Computed values

CaMgCu$_2$P$_2$ in P-3m1, (11-20) slab, 5.9 Å thin film
functional: HSE06
calculated direct gap E$_g$,dir: 0.636 eV

4H-stannic sulfide, substitutional beryllium on the tin site, 1 of 8 replaced
functional: LDA
remark: doubtful: it includes the strain energy of another functional's geometry
substitution energy: 0.43 eV

ScZrS in P4/nmm
functional: r2SCAN
cell volume per atom: 20.2 Å³/atom

rock-salt zirconium(III) nitride, (001) slab, 20.5 Å thin film
functional: LDA
calculated band gap: 0.00 eV
measured: bulk ZrN (NaCl type, Fm-3m): band gap 0 eV (a metal, no gap)

Au$_3$AgBi$_2$In$_2$ in Pmmm
functional: HSE06
remark: doubtful: the cell and its end members may not have kept one structure
energy of mixing ΔE$_{mix}$ (reference states: Au$_3$Ag$_3$In$_2$ and Au$_3$Bi$_3$In$_2$, both in space group Pmmm): 39.65 meV atom⁻¹

Ca$_3$AuIn$_3$Ge$_2$ in P-62m, (10-10) slab, 6.3 Å thin film
functional: optB88-vdW
calculated band gap: 0.00 eV

TiMo$_7$ in P2/m
functional: PBEsol
N(E) within ~0.4 eV of E$_F$: 0.601 states/eV per atom

Ba$_2$ScPd$_4$Sb$_3$ in P-4m2, substitutional bismuth on the antimony site (5-fold site), dopant: Bi, 6.67%
functional: LDA
N(E) within ~0.4 eV of E$_F$: 0.563 states/eV per atom